Calculated properties

AgCu9 (Pmmm), (110) surface, 4.2 Å film / WC / work function: 4.8 eV
WReS3Se (Cm) / r²SCAN / density of states within about 0.2 eV of the Fermi level: 0.449 states/eV per atom
GaSBr (Pmn2<sub>1</sub>) / MACE-MPA-0+D3(BJ) (machine-learned potential) / bulk modulus: 17 GPa
KAgReBrCl<sub>5</sub> (P1) / r²SCAN / energy of formation: -1.1 eV/atom